TiS₃(10-1) covered by cubic ZnS(110)
functional: r2SCAN+rVV10
work of separation: 0.319 J m⁻²
minimum interfacial distance: 2.51 Å
interface dipole: 0.123 eV

Pd₄S(110) covered by Al(111)
functional: r2SCAN+rVV10
work of separation: 4.32 J m⁻²
minimum interfacial distance: 2.45 Å
work function of the film minus that of the substrate: -0.664 eV

P6/mmm NbAu2(11-20) on Fd-3m C(100)
functional: r2SCAN+rVV10
remark: this method failed a lab check: work of separation
work of separation: 3.67 J m⁻²

InTaO₄(110) covered by CaTiO₃(100)
functional: r2SCAN+rVV10
work of separation: 1.79 J m⁻²
minimum interfacial distance: 1.97 Å
interface dipole: -0.0770 eV

R-3 SbI3(0001) on Fm-3m PbF2(111)
functional: r2SCAN+rVV10
work of separation: 0.305 J m⁻²
minimum interfacial distance: 3.55 Å
interface dipole: -0.273 eV

P6/mmm ZrB2(10-11) on Fm-3m Li3Sb(111)
functional: r2SCAN+rVV10
remark: this method failed a lab check: work of separation
work of separation: 1.48 J m⁻²

InGaO₃(0001) covered by SnSe₂(0001)
functional: r2SCAN+rVV10
work of separation: 0.251 J m⁻²
minimum interfacial distance: 3.17 Å
interface dipole: -0.224 eV

ZnSb(001) covered by MgO(100)
functional: r2SCAN+rVV10
work of separation: 0.297 J m⁻²
minimum interfacial distance: 3.12 Å
interface dipole: -0.290 eV

Li₂Se(110) covered by GaSb(110), lattice match 2
functional: r2SCAN+rVV10
work of separation: 0.348 J m⁻²
minimum interfacial distance: 2.59 Å
interface dipole: 1.18 eV

Bi₂O₂Se(101) covered by Li₂O(111), lattice match 2
functional: r2SCAN+rVV10
work of separation: 0.627 J m⁻²
minimum interfacial distance: 1.93 Å
interface dipole: -1.28 eV

PrOCl(001) covered by NaCl(100)
functional: r2SCAN+rVV10
work of separation: 0.484 J m⁻²
minimum interfacial distance: 2.64 Å
interface dipole: -1.08 eV

hexagonal MoTe₂(0001) covered by Ba₂CaWO₆(101)
functional: r2SCAN+rVV10
work of separation: 0.432 J m⁻²
minimum interfacial distance: 3.20 Å
interface dipole: -0.697 eV

Pbam Ru5Si3(110) on P-3m1 Mg3Sb2(0001)
functional: r2SCAN+rVV10
remark: this method failed a lab check: work of separation
work of separation: 2.61 J m⁻²

Ba₂NF(10-14) covered by LiF(100)
functional: r2SCAN+rVV10
work of separation: 0.466 J m⁻²
minimum interfacial distance: 2.17 Å
interface dipole: 0.798 eV

cubic ZnS(110) covered by ScNi₂(110)
functional: r2SCAN+rVV10
remark: this method failed a lab check: work of separation
work of separation: 1.89 J m⁻²

cubic SrZrO₃(100) covered by LaN(100)
functional: r2SCAN+rVV10
work of separation: 1.29 J m⁻²
minimum interfacial distance: 2.27 Å
interface dipole: -1.02 eV

CuAlS₂(110) covered by BaF₂(111), lattice match 2
functional: r2SCAN+rVV10
work of separation: 0.897 J m⁻²
minimum interfacial distance: 1.73 Å
interface dipole: -1.99 eV

Fm-3m PbS(110) on F-43m InP(110), fit 2
functional: r2SCAN+rVV10
work of separation: 1.04 J m⁻²
minimum interfacial distance: 2.57 Å
interface dipole: -0.753 eV

AlNbO₄(001) covered by MgTi₂O₅(023)
functional: r2SCAN+rVV10
work of separation: 1.63 J m⁻²
minimum interfacial distance: 1.96 Å
interface dipole: -0.623 eV

P-3m1 MgCl2(0001) on R-3c AlF3(0001)
functional: r2SCAN+rVV10
work of separation: 0.124 J m⁻²
minimum interfacial distance: 2.99 Å
interface dipole: -0.0218 eV

Cu₂CdSiTe₄(001) covered by SnF₃(100)
functional: r2SCAN+rVV10
work of separation: 0.333 J m⁻²
minimum interfacial distance: 2.35 Å
interface dipole: 0.486 eV

Bi₂GeO₅(100) covered by InGa₃N₄(010) [wurtzite (11-20)]
functional: r2SCAN+rVV10
work of separation: 2.51 J m⁻²
minimum interfacial distance: 1.90 Å
interface dipole: -0.788 eV

hexagonal MoTe₂(0001) covered by BeP₂(11-1)
functional: r2SCAN+rVV10
work of separation: 0.428 J m⁻²
minimum interfacial distance: 3.38 Å
interface dipole: 0.0539 eV

CuInSe₂(110) covered by CuBr(110)
functional: r2SCAN+rVV10
work of separation: 0.663 J m⁻²
minimum interfacial distance: 2.32 Å
interface dipole: 0.00440 eV

Li₃Sb(111) covered by Cu₃Sn(100)
functional: r2SCAN+rVV10
remark: this method failed a lab check: work of separation
work of separation: 0.870 J m⁻²

KMnF₃(110) covered by K₂Te(110)
functional: r2SCAN+rVV10
work of separation: 0.666 J m⁻²
minimum interfacial distance: 2.66 Å
interface dipole: -0.684 eV

Fm-3m Al(111) on Cmc21 Zn2PN3(100)
functional: r2SCAN+rVV10
remark: this method failed a lab check: work of separation
work of separation: 1.60 J m⁻²

P4/nmm BiOBr(001) on P42/ncm AuI(001)
functional: r2SCAN+rVV10
work of separation: 0.189 J m⁻²
minimum interfacial distance: 3.60 Å
interface dipole: 0.111 eV

Th₃N₄(01-15) covered by CaO(100)
functional: r2SCAN+rVV10
work of separation: 0.686 J m⁻²
minimum interfacial distance: 2.36 Å
interface dipole: -0.838 eV

ferroelectric orthorhombic HfO₂(110) covered by rhombohedral Al₂O₃(01-12)
functional: r2SCAN+rVV10
work of separation: 2.02 J m⁻²
minimum interfacial distance: 1.81 Å
interface dipole: 0.765 eV

AlInN₂(100) [wurtzite (11-20)] covered by BaO(100)
functional: r2SCAN+rVV10
work of separation: 2.04 J m⁻²
minimum interfacial distance: 1.87 Å
interface dipole: -4.39 eV

ScPt₃(111) covered by hexagonal La(0001)
functional: r2SCAN+rVV10
work of separation: 3.44 J m⁻²
minimum interfacial distance: 2.69 Å
work function of the film minus that of the substrate: -1.54 eV